[MACE-MPA-0 (machine-learned potential)] BaLaCuO4 (space group I4mm) (remark: without LO-TO splitting): highest Γ-point phonon frequency = 519 1/cm
[SevenNet-l3i5 (machine-learned potential)] Pb2ZnSn3S6 (space group C2/m) (remark: without LO-TO splitting): highest Γ-point phonon frequency = 320 1/cm
[r²SCAN] Ti4Ru3Cu (space group Pmmm), in the Ti4Co3Cu lattice (remark: without LO-TO splitting): highest Γ-point phonon frequency = 328 1/cm
[AM05] K2CaCdSb2 (space group P-4m2) (remark: without LO-TO splitting): highest Γ-point phonon frequency = 204 1/cm